Q: What does r2SCAN meta-GGA give for MnFe2Co3Ni6 in P2/m?
A: The density of states within about 0.4 eV of the Fermi level is 0.678 states/eV per atom, the spin polarisation near the Fermi level is -57.75 % and the largest spin moment on one atom is 3.495 μB.

Task: estimate the r2SCAN meta-GGA result for TaAu4 in C2/m.
Answer: density of states within about 0.4 eV of the Fermi level 0.608 states/eV per atom

Task: estimate the optB88-vdW result for La6CoZn2 in P-62m.
Answer: density of states within about 0.4 eV of the Fermi level 1.281 states/eV per atom

Task: estimate the mBEEF result for a substitutional Y impurity at the Sr site (Y_Sr) in Sr2PtNSb in P4/mmm (site fraction 1/12).
Answer: density of states within about 0.4 eV of the Fermi level 0.299 states/eV per atom

Task: estimate the HSE06 hybrid DFT result for MgRh2 in P63/mmc.
Answer: density of states within about 0.4 eV of the Fermi level 0.498 states/eV per atom

Q: What does HSE06 hybrid DFT give for a substitutional Ir impurity at the Rh site (Ir_Rh) (12-fold site) in LaRh6Sn4 in P-6m2 (site fraction 1/18)?
A: The density of states within about 0.4 eV of the Fermi level is 0.328 states/eV per atom.

Q: What does vdW-DF-C09 give for orthorhombic Ti3Sn?
A: The density of states within about 0.4 eV of the Fermi level is 1.155 states/eV per atom.

Q: What does rev-vdW-DF2 give for a substitutional Pd impurity at the Ni site (Pd_Ni) in Ru2NiCu in P2/m (site fraction 1/8)?
A: The density of states within about 0.4 eV of the Fermi level is 1.237 states/eV per atom.

Q: What does r2SCAN meta-GGA give for a substitutional Zr impurity at the Ti site (Zr_Ti) in TiMo3Si2C6 in P3m1 (site fraction 1/4)?
A: The density of states within about 0.4 eV of the Fermi level is 0.387 states/eV per atom.

Q: What does DFT (PBEsol) give for RhAg8 in I4/mmm?
A: The density of states within about 0.4 eV of the Fermi level is 0.446 states/eV per atom, the shear modulus (Hill average) is 37.72 GPa, the Young's modulus (Hill average) is 103.3 GPa, the elastic constant C11 is 201.2 GPa, the elastic constant C12 is 79.79 GPa and the elastic constant C13 is 115.8 GPa.

Task: estimate the HSE12s result for a neutral Ge vacancy (V_Ge) (site 2 of 3) in La2NiAu3Ge4 in P-4m2 (supercell of 30 atoms).
Answer: density of states within about 0.4 eV of the Fermi level 0.393 states/eV per atom

Task: estimate the HSE06 hybrid DFT result for Fe substituting for Cu in Au3Cu in Pm-3m (1 in 8).
Answer: density of states within about 0.4 eV of the Fermi level 0.305 states/eV per atom, spin polarisation near the Fermi level -20.54 %, net spin moment of the cell 3.478 μB and largest spin moment on one atom 3.647 μB

Q: What does vdW-DF2 give for a substitutional vanadium impurity at the Cr site in HfNbCr4 in F-43m (site fraction 1/16)?
A: The density of states within about 0.4 eV of the Fermi level is 0.841 states/eV per atom.

Task: estimate the DFT (PBEsol) result for a neutral Ag vacancy (V_Ag) (next to 6 Al and 3 Zr) in ZrAgAl in P31m (supercell of 27 atoms).
Answer: density of states within about 0.4 eV of the Fermi level 0.612 states/eV per atom

Task: estimate the r2SCAN+SOC result for a neutral Mg vacancy (V_Mg) in SrMg2YAu4 in R-3m (supercell of 32 atoms).
Answer: density of states within about 0.4 eV of the Fermi level 0.468 states/eV per atom

Task: estimate the r2SCAN meta-GGA result for neutral S on the Pt site (S_Pt) (site 3 of 5) in ordered PtSSe0.6Te0.4 in P3m1 (supercell of 45 atoms).
Answer: density of states within about 0.4 eV of the Fermi level 0.257 states/eV per atom